First-principles data

Calculations on CoTe in P6_3/mmc, hexagonal (on the lattice of CrTe) with r2SCAN yield a density of states within about 0.2 eV of the Fermi level of 0.911 states/eV per atom, a mean Fermi velocity of 3.205 10⁵ m/s and a spin polarisation near the Fermi level of -19.37 %.
Calculations on Ta2W2Mo3 in C2/m, monoclinic (-1.6% biaxial strain in the (001) plane) with r2SCAN yield a density of states within about 0.2 eV of the Fermi level of 0.431 states/eV per atom, an energy relative to the unstrained cell of 9.676 meV/atom and a mean in-plane stress, positive in tension of -5.655 GPa.
With WC, we obtain for TiNbCN in P4/mmm, tetragonal (on the lattice of HfNbCN) a density of states within about 0.2 eV of the Fermi level of 0.437 states/eV per atom and a mean Fermi velocity of 6.487 10⁵ m/s.
With LDA, we obtain for Zr3MoN4 in Cmmm (at 6 GPa) a density of states within about 0.2 eV of the Fermi level of 0.311 states/eV per atom.